Computed values

At the r²SCAN level, Al1 C1 Nb2 in R3m (at the lattice parameters of Nb2GaC) shows a lowest zone-center optical phonon frequency (negative if imaginary) of 185.8 cm^-1.